isolated Ba⁰–Pb⁰ atom pair, lowest electronic state found, head-on collision, by centre-of-mass energy by scalar-relativistic CCSD(T) (remark: not checked against measurements; less sure, as one determinant describes the pair poorly) → r<sub>min</sub> at 1000 eV 0.796 angstrom
an isolated pair of neutral I and Au atoms, lowest electronic state found, head-on collision, by centre-of-mass energy by scalar-relativistic PBE0 (remark: not checked against measurements) → r<sub>min</sub> at 1 eV 1.988 angstrom, r<sub>min</sub> at 3 eV 1.908 angstrom, r<sub>min</sub> at 10 eV 1.746 angstrom, r<sub>min</sub> at 30 eV 1.538 angstrom, r<sub>min</sub> at 100 eV 1.275 angstrom, r<sub>min</sub> at 300 eV 1.032 angstrom
an isolated pair of neutral V and Ba atoms, lowest electronic state found, head-on collision, by centre-of-mass energy by scalar-relativistic ωB97M-V (remark: not checked against measurements) → r<sub>min</sub> at 1 eV 2.148 angstrom, r<sub>min</sub> at 3 eV 1.944 angstrom, r<sub>min</sub> at 10 eV 1.678 angstrom, r<sub>min</sub> at 30 eV 1.416 angstrom, r<sub>min</sub> at 100 eV 1.121 angstrom, r<sub>min</sub> at 300 eV 0.868 angstrom